First-principles data

- a 4-layer stack of InSe in AbbA BccB CbbC BccB stacking, sites lettered from the bottom, anions in capitals: rev-vdW-DF2 with spin-orbit coupling (remark: not checked against measurements) valence band edge Ev relative to the upper vacuum level (at fractional position 0.15 along the line from Γ to K) -5.630 eV, layer-projected weight of the valence band maximum (VBM) on layer 1 from the bottom 17 %, layer-projected weight of the valence band maximum (VBM) on layer 2 from the bottom 35 %, layer-projected weight of the valence band maximum (VBM) on layer 3 from the bottom 33 %, layer-projected weight of the valence band maximum (VBM) on layer 4 from the bottom 15 %, conduction band minimum at Γ relative to the top vacuum level -5.027 eV
- SnSe2(1L)/Ga2Se3(1L) stack (polar Ga2Se3, α-In2Se3 prototype), 1×1 on 1×1 cells, the polar layer strained to fit, the polar layer's dipole away from SnSe2, which lies on its sixfold side: r2SCAN+rVV10 (remark: not checked against measurements) valence-band maximum (VBM) aligned to the vacuum above the slab (at a fraction 0.29 of the Γ→M line) -6.335 eV, layer-projected weight of the valence band maximum (VBM) on layer 1 from the bottom 11 %, layer-projected weight of the valence band maximum (VBM) on layer 2 from the bottom 89 %, EC(M) − E_vac,top -5.222 eV, contribution of layer 1 from the bottom to the conduction band minimum 10 %, contribution of layer 2 from the bottom to the conduction band minimum 90 %
- a 4-layer stack of WS2 in AbA CaC AcA CbC stacking, sites lettered from the bottom, anions in capitals: HSE06 on r2SCAN+rVV10 geometries (remark: not checked against measurements) VBM at Γ relative to the vacuum level above -5.596 eV, layer-projected weight of the valence band maximum (VBM) on layer 1 from the bottom 12 %, layer-projected weight of the valence band maximum (VBM) on layer 2 from the bottom 38 %, layer-projected weight of the valence band maximum (VBM) on layer 3 from the bottom 38 %, layer-projected weight of the valence band maximum (VBM) on layer 4 from the bottom 12 %, K-point conduction-band minimum (CBM) measured from the upper-surface vacuum level -3.851 eV
- antiparallel bilayer of GaSe in AbbA BaaB stacking, sites lettered from the bottom, anions in capitals: r2SCAN+rVV10 (remark: not checked against measurements) valence band edge Ev relative to the upper vacuum level (at fractional position 0.14 along the line from Γ to K) -5.745 eV, layer-projected weight of the valence band maximum (VBM) on layer 1 from the bottom 50 %, layer-projected weight of the valence band maximum (VBM) on layer 2 from the bottom 50 %, conduction band minimum at Γ relative to the top vacuum level -3.681 eV, contribution of layer 1 from the bottom to the conduction band minimum 50 %, contribution of layer 2 from the bottom to the conduction band minimum 50 %
- vertical stack of monolayer BN (top) and polar monolayer CuInP2Se6 (bottom), √7×√7 on 1×1 cells, rotated by 19°, the polar layer strained to fit, the polar layer's dipole towards BN, which lies on its side with the Cu: rev-vdW-DF2 with spin-orbit coupling (remark: not checked against measurements) valence band maximum relative to the vacuum above (at Γ in the supercell's folded zone) -5.570 eV, layer-projected weight of the valence band maximum (VBM) on layer 1 from the bottom 100 %, layer-projected weight of the valence band maximum (VBM) on layer 2 from the bottom 0.00 %, conduction band edge Ec at the supercell Γ point with respect to the vacuum above the slab -4.848 eV, contribution of layer 1 from the bottom to the conduction band minimum 99 %, contribution of layer 2 from the bottom to the conduction band minimum 1 %
- an SnS-type monolayer of SnSe, at -2% strain along the armchair axis with the other axis held, relaxed from a polar start: PBEsol (remark: not checked against measurements; it has no polar well) E_VBM − E_vac (top side) -3.977 eV, conduction band minimum relative to the top vacuum level -3.545 eV
- bilayer of α-In2Se3-type Ga2S3 (fourfold side down) in AbBcA CbBaC stacking, sites lettered from the bottom, anions in capitals: HSE06 on r2SCAN+rVV10 geometries (remark: not checked against measurements) valence-band maximum (VBM) aligned to the vacuum above the slab (at a fraction 0.31 of the Γ→M line) -7.507 eV, layer-projected weight of the valence band maximum (VBM) on layer 1 from the bottom 0.00 %, layer-projected weight of the valence band maximum (VBM) on layer 2 from the bottom 100 %, EC(M) − E_vac,top -6.418 eV, contribution of layer 1 from the bottom to the conduction band minimum 99 %, contribution of layer 2 from the bottom to the conduction band minimum 1 %
- monolayer GeSe in the SnS structure, at +2% strain along the armchair axis with the other axis held, relaxed from a polar start: HSE06 on r2SCAN+rVV10 geometries (remark: not checked against measurements) valence band maximum relative to the vacuum above (at 0.76 of the way from Γ to X) -5.260 eV, conduction band edge at a fraction 0.76 of the path from Γ to Y with respect to the vacuum level above the slab -3.214 eV
- antiparallel bilayer of MgCl2 on H-MoTe2 in AbA CbA stacking, sites lettered from the bottom, anions in capitals, strained to a common lattice: HSE06 on r2SCAN+rVV10 geometries (remark: not checked against measurements) VBM at K relative to the vacuum level above -5.084 eV, layer-projected weight of the valence band maximum (VBM) on layer 1 from the bottom 100 %, layer-projected weight of the valence band maximum (VBM) on layer 2 from the bottom 0.00 %, K-point conduction-band minimum (CBM) measured from the upper-surface vacuum level -3.641 eV, contribution of layer 1 from the bottom to the conduction band minimum 100 %, contribution of layer 2 from the bottom to the conduction band minimum 0.00 %
- a 4-layer stack of H-MoTe2 in AbA BcB CaC BcB stacking, sites lettered from the bottom, anions in capitals: rev-vdW-DF2 with spin-orbit coupling (remark: not checked against measurements) VBM at K relative to the vacuum level above -4.898 eV, layer-projected weight of the valence band maximum (VBM) on layer 1 from the bottom 0.00 %, layer-projected weight of the valence band maximum (VBM) on layer 2 from the bottom 2 %, layer-projected weight of the valence band maximum (VBM) on layer 3 from the bottom 96 %, layer-projected weight of the valence band maximum (VBM) on layer 4 from the bottom 2 %, conduction band edge at a fraction 0.63 of the path from Γ to K with respect to the vacuum level above the slab -4.116 eV
- van der Waals stack of two oppositely oriented SnSe2 monolayers in the AbC AcB arrangement, under a vertical pressure of 1 GPa, sites lettered from the bottom, anions in capitals: r2SCAN+rVV10 (remark: not checked against measurements) valence-band maximum (VBM) aligned to the vacuum above the slab (at a fraction 0.29 of the Γ→M line) -6.279 eV, layer-projected weight of the valence band maximum (VBM) on layer 1 from the bottom 59 %, layer-projected weight of the valence band maximum (VBM) on layer 2 from the bottom 41 %, EC(M) − E_vac,top -5.322 eV, contribution of layer 1 from the bottom to the conduction band minimum 34 %, contribution of layer 2 from the bottom to the conduction band minimum 66 %
- bilayer α-In2Se3 with oppositely polarized layers (tetrahedral sides inward) in AcBbA BcCaB registry, at +4% biaxial strain, sites lettered from the bottom, anions in capitals: optB86b-vdW (remark: not checked against measurements) E_VBM − E_vac (top side) -6.597 eV, conduction band minimum relative to the top vacuum level -6.206 eV